First-principles data

A surface Ru atom (bonded to 6 Al and 4 Ru, and to N of the adsorbate; 0.2 Å above the adsorbate-free surface's top heavy atom) beside intact adsorbed NF3 on bare (110) face of RuAl (adsorbed at a surface density of 1.00 × 10¹⁴ per cm²) was studied in r²SCAN ΔSCF on r²SCAN+rVV10 geometries (remark: its lab check passed, but had no case like this; at best metastable, as a reacted form is lower), where its Ru 3d5/2 relative binding energy (substrate line set to zero) equals 0.35 eV, its initial-state part of BE(Ru 3d5/2) − BE(substrate Ru 3d5/2) equals 0.38 eV and its final-state relaxation term in BE(Ru 3d5/2) − BE(substrate Ru 3d5/2) equals -0.03 eV.